DFT results

crystal	space group	case	method	remark	conduction-band effective mass [m_e]
TaVO5	Pm, no. 6	-	r2SCAN meta-GGA	doubtful	1.28
LaSbO3	P21/m, no. 11	-	DFT (PBE)	-	2.31
ScAlTa2O8	P2, no. 3	-	rSCAN	-	1.83
Al3PAs2	P3m1, no. 156	-	r2SCAN meta-GGA	-	0.33
In8Se7S	P3m1, no. 156	-	PBE+D3(BJ)	-	0.07
CdHgZn2Se4	P3m1, no. 156	lattice parameters set to CdHgZn2S4 values	DFT (PBEsol)	-	0.06
GaIn3N4	Pm, no. 6	-	r2SCAN meta-GGA	-	0.05
Hf2GeSiO8	Cmm2, no. 35	[001]–[100] shear strain: +3.6%	DFT (PBE)	-	0.65
AgAlTe2	I-42d, no. 122	biaxially strained by -0.8% in the (001) plane	r2SCAN meta-GGA	-	0.13
Sn2GeSe6	-	sheet	TPSS	-	0.30
Ba3BPO7	P63mc	-	TPSS	-	0.60
Pb2SnTiO6	P4/mmm, no. 123	-	DFT-LDA	doubtful	0.67
K4AgAuBi2	C2/m, no. 12	-	DFT (PBEsol)	-	0.25
Ga3AlP3As	Cm, no. 8	(001) plane strained biaxially by +3%, remaining dimensions unchanged	r2SCAN meta-GGA	-	0.11
Sn3Se5S	-	sheet, +2% biaxial strain in its plane	DFT (PBE)	-	0.35
cubic double perovskite Sr2GaSbO6	-	-	DFT (PBEsol)	-	0.19